{"compound": "indium gallium oxide (amorphous, 1 In per 1 Ga)", "system": "O atom (bonded to 2 In and 1 Ga; 1.60 Å from the defect) at interstitial H (charge +1; as a hydroxyl; nearest metals Ga at 2.3 Å, Ga at 2.5 Å, In at 2.7 Å, In at 2.8 Å and Ga at 3.3 Å)", "method": "r2SCAN meta-GGA", "remark": "such values missed their lab check; a learned potential made the glass; includes a lasting rearrangement of the glass", "oxygen-17 quadrupolar coupling C_Q [MHz]": 2.90, "asymmetry parameter η of the electric field gradient tensor": 0.46}
{"compound": "monoclinic ZrO2", "space_group": "P21/c", "system": "Mg on Zr's site next to Si on Zr's site, charge -1, spin 1/2, about C1 symmetry, nucleus: Mg with 7 O at 2.04 to 2.42 Å, part of the defect, 4.79 Å from the atom with the most spin", "method": "r²SCAN on HSE06 geometries", "remark": "this charge is never the stable one; the isotropic part lacks core polarization", "A_iso(²⁵Mg) [MHz]": -0.08, "axial component b of the ²⁵Mg hyperfine tensor (A_∥ = A_iso + 2b) [MHz]": -0.10}
{"compound": "a-In–Ga–Zn–O with cation ratio In:Ga:Zn = 2:3:1", "system": "metal atom (of those within 4 Å) whose 1s level changes most at interstitial H (charge +1)", "method": "r²SCAN ΔSCF", "remark": "not checked against measurements; a learned potential made the glass; some sites include a lasting rearrangement of the glass", "1σ spread of the Ga 2p core-level binding-energy shift over 20 sites where that atom is Ga [eV]": 0.24}
{"compound": "indium gallium oxide (amorphous, 1 In per 2 Ga)", "system": "O atom (bonded to 1 In and 2 Ga; to 3 Ga without the defect; 1.89 Å from the defect) at an O vacancy (charge +2; the missing O was bonded to 2 In and 1 Ga; nearest metals In at 1.6 Å, Ga at 2.6 Å, In at 2.6 Å, Ga at 3.1 Å and Ga at 3.6 Å)", "method": "HSE06 on r²SCAN geometries", "remark": "such values missed their lab check; a learned potential made the glass; includes a lasting rearrangement of the glass", "oxygen-17 quadrupolar coupling C_Q [MHz]": 7.33}
{"compound": "zinc-blende CdTe", "space_group": "F4̄3m, No. 216", "system": "Te antisite on the Cd site, charge 0", "method": "r2SCAN meta-GGA", "remark": "such values missed their lab check, which had only other elements", "Cd 3d E_B(defective) − E_B(pristine) in the initial-state picture for an atom 5.0 Å from the defect centre [eV]": -0.19, "initial-state contribution to the Cd 3d XPS binding-energy shift from the pristine crystal, averaged over 2 atoms 5.1 Å from the defect centre [eV]": -0.19}
{"compound": "SiHCl₃/NiSi(010) (Ni/Si-terminated, axis convention b < a < c)", "method": "detailed balance with unit sticking on r²SCAN+rVV10//rev-vdW-DF2", "remark": "the same calculation in rev-vdW-DF2 missed its lab check on binding energies; some starts fell apart, so it may be short-lived", "desorption rate constant at 200 °C, log10(k/s⁻¹)": 4.2, "desorption rate constant at 300 °C, log10(k/s⁻¹)": 6.4, "desorption rate constant at 400 °C, log10(k/s⁻¹)": 7.9}
{"compound": "β-Ga₂O₃", "system": "Sn at the Ga position complexed with Zn at the Ga position, in its lowest form at each charge", "method": "HSE06 hybrid DFT", "remark": "the pair may not be bound; its two charges lie on unlike sites or axes; not checked against measurements", "(2+/+) CTL above the VBM [eV]": 0.35, "pressure coefficient of the (+2/+1) transition level relative to the valence band maximum [meV/GPa]": -15, "rate of change with pressure of E_C − E_T for the (+2/+1) level [meV/GPa]": 61}
{"compound": "amorphous Al2O3 with 7.2 OH per nm²", "system": "Pt atom (in a molecule with no bond to the surface; bonded to 8 C) of intact adsorbed Pt(MeCp)Me3, coverage 0.90 per nm²", "method": "PBEsol ΔSCF on r²SCAN+rVV10 geometries", "remark": "its lab check passed, but had no case like this; one small patch, and a learned potential made the glass; the surface is metastable, as it has a lower form; its calibration, in a metal, may not carry over; less sure for a transition metal in a compound", "Pt 4f7/2 binding energy (referenced to the vacuum level of the adsorbate-free surface, calibrated to one measured line) [eV]": 78.04}
{"compound": "amorphous InGaZnO₄ surface carrying 6.9 × 10¹⁴ OH/cm²", "system": "band of the symmetric C-H stretch of CH3 bonded to Ga (one mode per cell) at the reacting site after the step O-GaMe2* + H2O → O-GaMe(OH)* + CH4 (earlier: GaMe3 binds at O-H and loses Me as CH4), 1.2 nm² cell", "method": "DFT (PBEsol)", "remark": "not checked against measurements; one small patch, and a learned potential made the glass; the product may have lower forms", "infrared intensity I_⊥ (per cell, field perpendicular to the surface plane) [km/mol]": 3.9}
{"compound": "a-In–Ga–Zn–O with cation ratio In:Ga:Zn = 4:2:3", "system": "O atom (neighbours Ga at 1.87 Å (which has 4 O), Ga at 1.88 Å (2 O), Zn at 1.98 Å (4 O); 2.81 Å from the defect) at an O vacancy with one H 2.8 Å away (charge 0; as H on metal; the missing O was bonded to 2 In and 1 Ga; the metals nearest to the vacant site are Ga at 1.8 Å, Ga at 2.3 Å, In at 2.4 Å, Zn at 2.5 Å and In at 2.9 Å)", "method": "r2SCAN meta-GGA", "remark": "a learned potential made the glass; it may ionize in a larger cell; this form is never the stable one in HSE06", "s contribution to the local spin moment in the PAW sphere [electrons]": 0.006, "p spin population ρ_p inside the atom's PAW sphere [electrons]": 0.042}
{"compound": "Aurivillius-phase SrBi₂Ta₂O₉", "space_group": "Cmc2₁, No. 36", "system": "Ru at the Bi position", "method": "r²SCAN with HSE06 band edges", "remark": "the carriers may be the host's own; a charge may not be stable; a further charge may be stable", "highest thermodynamically stable charge state [e]": 5}
{"compound": "indium gallium oxide (amorphous, 1 In per 5 Ga)", "system": "nearest metal to an H on metal at interstitial H (charge -1)", "method": "LAK on r²SCAN geometries", "remark": "such values missed their lab check; a learned potential made the glass; some sites include a lasting rearrangement of the glass; most sites probably have a lower form", "⁷¹Ga mean absolute C_Q over 4 sites bonded to 5 O and 1 H [MHz]": 16.4}